First-principles data

Crystal  Case  Functional  Remark  Trap energy ET − EV for the +1/-1 transition, with respect to the In0.5Ga0.5As valence band [eV]
interstitial H near the interface of Al2O3 on In0.5Ga0.5As(110)  0.3 Å into the amorphous Al2O3 from interface 2, the lower (110) face of In0.5Ga0.5As against Al2O3, bonded to 1 As at charge +1, bonded to 1 Al + 1 Ga at charge -1  TASK  one site in one model; includes a wider rearrangement of the stack; the same calculation in HSE06 missed its lab check  0.81